Computed values

compound, space group, theory, result
Ca2PdCuAl4, Amm2, r2SCAN meta-GGA, NN Cu–Al separation 2.49 angstrom; NN Pd–Al separation 2.55 angstrom; NN Ca–Pd separation 2.89 angstrom; NN Ca–Cu separation 2.90 angstrom
SrAgZn2Sn, Imm2, r2SCAN meta-GGA, electronic DOS at the Fermi energy 0.37 per eV per atom
Sr2Zn6Si3, P-62m, r2SCAN meta-GGA, real part of the dielectric function at 633 nm 19; imaginary part of the relative permittivity at 633 nm 18
Mn3PdPt12, P4/mmm, r2SCAN meta-GGA, largest on-site spin moment (sphere-integrated) 4.10 μB
C4H2F2N2O3, P212121, r2SCAN+rVV10, mean Bader effective charge QB of C 1.62 e; mean Bader effective charge QB of H 0.53 e; mean Bader effective charge QB of O -1.19 e; mean Bader effective charge QB of N -1.31 e; mean Bader effective charge QB of F -0.66 e
MgGa2Te2Se2, C2, r2SCAN+rVV10, NN Ga–Se separation 2.43 angstrom; NN Mg–Se separation 2.59 angstrom; NN Ga–Te separation 2.61 angstrom
Sc4GaAsTe2, P2/m, r2SCAN meta-GGA, calculated energy band gap 0.0 eV
ZrPtPb, F-43m, r2SCAN meta-GGA, calculated smallest same-k valence-to-conduction gap with SOC 1.58 eV
NbTeO5, P1, r2SCAN meta-GGA, effective hole mass 20° away from the [1−1−1] direction 0.94 mₑ; effective hole mass 6° away from the [11−1] direction 4.0 mₑ; effective hole mass 23° away from the [101] direction 9.4 mₑ
K3CuSn4, Pmmn, r2SCAN meta-GGA, NN Cu–Sn separation 2.66 angstrom; NN K–Cu separation 3.40 angstrom
Pb2CoNpO8, Cmmm, r2SCAN+U, E_form -1.7 eV atom⁻¹
La2MgRhO6, P21/c, r2SCAN meta-GGA, mean Bader effective charge QB of La 2.15 e; mean Bader effective charge QB of Mg 1.76 e; mean Bader effective charge QB of Rh 1.59 e; mean Bader effective charge QB of O -1.27 e